Calculated properties

compound, case, method, mean in-plane outward displacement of the nearest In atoms from the guest (pore widening) [Å], mean in-plane outward displacement of the nearest Se atoms from the guest (pore widening) [Å]
one He atom on free-standing pristine monolayer InSe, at the transition state for passing through, r²SCAN+rVV10, 0.09, 0.13